Formula, Symmetry, Case, experiment, Method, Remark, Result
tetragonal Li2Cu2TiS4 (lithium copper titanium sulfide), "I-42m, tetragonal", -, -, HISS, -, bulk modulus B 42 GPa
rhombohedral TiTaAgC (titanium tantalum silver carbide), "R3m, rhombohedral", -, -, PBEsol, -, cell volume per atom 14 A^3/atom
trigonal AlSnTe3 (aluminum tin telluride), "P-31m, trigonal", +1% (0001) biaxial strain, -, LMBJ, -, theoretical smallest direct gap 1.050 eV
trigonal ScGaAl2N4 (scandium gallium aluminum nitride), "P3m1, trigonal", -, -, r2SCAN, -, electron effective mass m* 0.96 m₀
triclinic AlZn2SbSO5, "P1, triclinic", -, -, r2SCAN+D3(BJ), doubtful: it includes the strain energy of another functional's geometry, E_f -1.7 eV atom⁻¹
perovskite potassium magnesium fluoride, "Pm-3m, cubic", sheared by +1.12% between the [001] and [110] axes, -, HSEsol, -, theoretical smallest direct gap 9.837 eV; ΔE vs. the undeformed cell 0.247 meV/atom; shear component of the stress tensor 0.561 GPa
tetragonal IrPdNi2Ge2 (iridium palladium nickel germanide), "P4mm, tetragonal", -, -, MS1, -, electronic DOS in a window of about ±0.2 eV centered on the Fermi energy 0.413 states/eV per atom
SrCa3P2, R-3m, -, -, rVV10, -, elastic stiffness constant C33 23.85 GPa; elastic stiffness constant C44 4.89 GPa; highest Γ-point phonon frequency of the simulation cell 280.9 cm^-1; mixing energy relative to Sr2P and Ca2P in the R-3m structure 1.732 meV/atom; Voigt-Reuss-Hill Poisson ratio ν_VRH 0.277; polycrystalline P-wave velocity 4.038 km s⁻¹
wolframite-type indium vanadate, "P2/c, monoclinic", -, -, HSE06, -, theoretical band gap Eg 3.0 eV
hexagonal MgRh5 intermetallic, "P-62m, hexagonal", +2% biaxial (0001) strain at constant perpendicular cell length, -, MACE-MPA-0 (machine-learned potential), -, ΔE vs. the undeformed cell 14.78 meV/atom; mean biaxial stress (tension positive) 7.668 GPa
monoclinic KCuH2 (potassium copper hydride), "C2/m, monoclinic", -, -, r2SCAN, -, E_f -0.2 eV atom⁻¹
tetragonal LaRhAsO, "P4/nmm, tetragonal", -, -, LDA, -, cell volume per atom 17 A^3/atom
rhombohedral Hg3ZnSe4 (mercury zinc selenide), "R3m, rhombohedral", -, -, SG4, -, lowest optical phonon frequency at Γ (imaginary shown as negative) 18.64 cm^-1
rhombohedral Mg3Hg4S5Se2, "R3m, rhombohedral", -, -, HSE06, -, theoretical band gap Eg 1.1 eV
wurtzite magnesium selenide, "P6_3mc, hexagonal", -1.5% (10-10) biaxial strain, -, PBEsol, -, lowest optical phonon frequency at Γ (imaginary shown as negative) 52.38 cm^-1
tetragonal MgZr4Ag intermetallic, "P4/mmm, tetragonal", at the lattice parameters of MgZr4Cu, -, PBEsol, -, resistivity ρ at 300 K 61 μΩ·cm
Sb, I4/mmm, -, "Sb (grey, R-3m): density = 6.68 g/cm³ (293 K)", PBEsol, -, density 7.682 g/cc; mean distance to the closest neighbouring atom 3.168 Å; lattice parameter along the a axis 3.168 Å; lattice parameter c 5.246 Å; Sb-site bond length averaged over the 12 nearest neighbours 3.355 Å
rhombohedral Cd4HgSSe4, "R3m, rhombohedral", +1.6% (0001) biaxial strain, -, Stillinger-Weber (force field), -, ΔE vs. the undeformed cell 4.751 meV/atom; mean biaxial stress (tension positive) 1.717 GPa
tetragonal Ag2Rh5 intermetallic, "I4/mmm, tetragonal", +2% axial strain in the [001] direction, -, r2SCAN, -, cell volume per atom 15 A^3/atom
Ti2Mo2Se5Te3, P3m1, +3% biaxial strain in the (0001) plane, -, vdW-DF-cx, -, cell volume per atom 24 A^3/atom
orthorhombic CoPt2 intermetallic, "Immm, orthorhombic", -, -, HSE12s, -, cell volume per atom 15 A^3/atom
tetragonal W2Ni4Al3Ge3 (tungsten nickel aluminum germanide), "I4/mmm, tetragonal", -, -, r2SCAN, -, cell volume per atom 13 A^3/atom
monoclinic LuBrI2, "P2_1/m, monoclinic", -0.75% (010) biaxial strain, -, HSE06+D3(BJ), without LO-TO splitting, highest optical phonon frequency at Γ 167 cm^-1
orthorhombic BaCaIrAgN, "Imma, orthorhombic", +0.5% (001) biaxial strain, -, r2SCAN, without LO-TO splitting, highest optical phonon frequency at Γ 822 cm^-1